Computed values

formula	symmetry	system	theory	remark	magnetic moment [μB/atom]	lab value
GaCo<sub>3</sub>Sc<sub>2</sub>	P6<sub>3</sub>/mmc	-	HSE06	-	0.65	-
EuCdPb	P63mc	(11-20) surface, 5.0 Å film	r2SCAN	-	2.33	-
Co4Pt4Ni	I4/mmm	(100) surface, 7.9 Å film	PBEsol+SOC	-	1.05	-
PdEuKO<sub>3</sub>	C2/m	(100) facet, 18.9 Å slab	HISS	-	1.00	-
NaMoF6	Fm-3m	(001) surface, 8.3 Å film	r2SCAN	-	0.12	-
Pd<sub>3</sub>Co<sub>3</sub>Fe<sub>2</sub>	P3m1	-	HSE06	-	1.67	-
Sr3PdSn3Bi2	-	(10-10) film, about 14 Å thick (on the ordered crystal's own axes), with Eu for the outermost Sr	r2SCAN	-	0.78	-
InPdGd	P-62m	-	BEEF-vdW	-	2.37	-
Al<sub>4</sub>PtCo<sub>2</sub>Ru	R-3m	(11-20) facet, 4.1 Å slab	PBEsol	-	0.19	-
Co<sub>3</sub>Fe<sub>2</sub>Ge	P-3m1	(10-10) facet, 10.3 Å slab	HISS	-	1.87	-
AlPtMn	P6<sub>3</sub>/mmc	-	r2SCAN	-	1.31	-
Sn<sub>6</sub>NiCoFe<sub>4</sub>	Immm	-	PBEsol	-	0.38	-
FeCa<sub>2</sub>O<sub>3</sub>Br	P4/nmm	-	LDA	not the ground state	0.62	-
Co6Pd	I4/mmm	(100) surface, 5.1 Å film	vdW-DF	-	1.57	-
Co<sub>5</sub>IrSc<sub>6</sub>	Cmmm	-	r2SCAN+rVV10	-	0.11	-
Fe5Co3	I4/mmm	(100) surface, 5.9 Å film	HSE06	-	2.60	-
V2CrS6	C2/m	sheet, 2 layers	r2SCAN	doubtful: the cells may differ in a second way, such as a distortion that only some of them made, so their differences needn't come from the stated change	0.45	-
CuPt<sub>2</sub>Co	R3m	(11-20) facet, 8.0 Å slab	AM05	-	0.60	-
GaCoFeTi	F-43m	(110) facet, 8.1 Å slab	r2SCAN	doubtful	0.28	-
MnRhTe	F-43m	-	r2SCAN+SOC	-	1.36	-
PdMn<sub>2</sub>Sc<sub>3</sub>Ge<sub>3</sub>	Amm2	(010) facet, 5.6 Å slab	PBEsol+SOC	not the ground state	0.80	-
NiCo	R-3m	-	r2SCAN+rVV10	-	1.27	NiCo (Fm-3m): saturation moment per atom 1.2 μB (extrapolated to 0 K and infinite field, magnetic induction)
Al<sub>2</sub>CoFe<sub>4</sub>	R-3m	(0001) facet, 5.8 Å slab	r2SCAN	-	1.56	-
MnNb<sub>2</sub>Si<sub>2</sub>	P4/mbm	-	r2SCAN	not the ground state	0.60	-
Pb₂SnFeO₆	R3, No. 146	-	r2SCAN+rVV10	-	0.40	-
VTaGe	P-62m	-	LDA	-	0.27	-
Ru₂EuAs₂	-	(101) film, about 8 Å thick, with P for the outermost As	PBEsol	-	1.37	-
Ni<sub>2</sub>Pt<sub>4</sub>CoFe	I4/mmm	(100) facet, 3.8 Å slab	PBEsol	-	1.06	-
Al<sub>6</sub>CuCo<sub>5</sub>	Cmmm	(010) facet, 12.1 Å slab	r2SCAN	doubtful: the run may have ended in a false, metastable or unconverged electronic or spin state	0.21	-
AlCuNiCo	F-43m	(110) facet, 7.9 Å slab	SCAN+rVV10	-	0.37	-
AlMnB	C2/m	(010) facet, 5.8 Å slab	r2SCAN	-	0.66	-
MgMnP	P4/nmm	-	optB86b-vdW	-	0.70	-